Formula & Space group & Theory & Result \\
\hline
hexagonal ReMo$_{2}$Se$_{2}$Te$_{4}$ & No. 187 & optB88-vdW & theoretical band gap E$_{g}$ 0.00 eV \\
trigonal SiC & No. 156 & BEEF-vdW & wavenumber of the lowest-lying optical phonon at the Brillouin zone centre (negative if imaginary) 166.8 1/cm \\